Calculations on W3Ge2Si4 (C2/m, no. 12) with r²SCAN yield a DOS near EF (about ±0.2 eV) of 0.082 states/eV per atom.
Calculations on a sheet of 1T-PtSe2 (P-3m1) (5 layers) with PBE+D3(BJ) yield a workfunction of 4.71 eV.
With GGA-PBEsol, we obtain for the (010) facet of cobalt tungsten phosphide CoWP (Pnma, no. 62) (film thickness 3.8 Å) (remark: doubtful: it includes the strain energy of another functional's geometry) a surface energy σ of 2.63 J m-2.
Calculations on the lithium bismuth oxide Li7BiO6 (R3, no. 146) with PBE0+D3(BJ)-ATM (remark: doubtful) yield a calculated widest band gap in the vicinity of the Fermi level of 4.445 eV.
With SCAN, we obtain for Sb_Ge in HfTiGeSi3 (C2, no. 5) (25% Sb-doped) a DOS near EF (about ±0.4 eV) of 0.299 states/eV per atom.
With GGA-PBE, we obtain for Cd_Sn in δ-AuSn (1 of 16 replaced) a substitution energy E_sub of 0.11 eV.
With GGA-PBEsol, we obtain for the (100) In3Ga2As4Sb surface (Imm2, no. 44) (film thickness 4.2 Å) a nearest-neighbor distance averaged over all atoms of 2.511 Å, a height difference between the highest and lowest nuclei in the film of 3.030 Å and a smallest interatomic separation of 2.402 Å.
With HSE06@PBE, we obtain for the (11-20) facet of calcium lead sulfide CaPbS2 (R-3m, no. 166) (film thickness 8.1 Å) an E_vac − E_CBM of 2.29 eV.
Calculations on the (100) facet of titanium vanadium oxide TiVO4 (P-421m, no. 113) (film thickness 9.1 Å) with r²SCAN+rVV10 yield an E_vac − E_CBM of 5.47 eV.
With r²SCAN, we obtain for Ga_In⁰ in indium gallium sulfide InGaS3 (R3c, no. 161) (40-site supercell) a mean outward relaxation of the nearest neighbours around the defect of -0.104 Å and a max. displacement of host atoms of 0.135 Å.
Calculations on a (100) slab of WIr intermetallic (~11 Å thick, outermost Ir replaced by Ni) with GGA-PBEsol yield a nearest-neighbor distance averaged over all atoms of 2.618 Å, a thickness d from the bottommost to the topmost atom of 8.618 Å and a nearest-neighbour separation between a substitutional atom and the host film of 2.572 Å.
With PBE+D3, we obtain for the lithium cadmium chloride Li2CdCl4 (Fd-3m, no. 227) a bulk elastic modulus of 33 GPa.